Computed values

Crystal	Space group	System	Method	Calculated energy gap [eV]
tetragonal MoTiTe4	P4/mmm	-1.5% (001) biaxial strain	DFT (PBEsol)	0.00